LiBr3·2H2O (P1) was studied in r2SCAN+rVV10, where its min. optical phonon freq. (Γ point) equals 50 1/cm and its highest Γ-point phonon frequency including LO–TO splitting equals 3724 1/cm.